Simulation summary

crystal; symmetry; case; theory; remark; result
W5Mo3; R32; (10-10) surface, 10.2 Å film; r²SCAN; -; surface energy 3.61 J m⁻²
Sr3Pt7Zn2; C2/m; point defect In_Zn, on 1 of 6 sublattice sites; r²SCAN+rVV10; -; DOS within ~0.4 eV of E_F 0.433 states/eV per atom
CrSnO4; I-4m2; point defect Cr_i^×, 30-atom supercell; r²SCAN; doubtful; "DOS within ~0.4 eV of E_F 0.123 states/eV per atom; DOS spin polarization near E_F 100 %; total magnetic moment per cell 16 μB; largest atomic spin magnetic moment 2.414 μB"
RaMnTeO6; P312; -; HSE06; -; "calculated widest DOS gap near the Fermi level E_F 3.761 eV; calculated energy gap between occupied and unoccupied states 3.761 eV; largest atomic spin magnetic moment 2.965 μB"